Calculations on single Ar atom on free-standing 1H-MoS₂ (monolayer), two S vacancies, one per face, at the shortest possible distance with r2SCAN+rVV10 (remark: bonds of the sheet break open; new bonds form within the sheet) yield a zero-point energy correction at the permeation transition state relative to the free gas of 0.034 eV.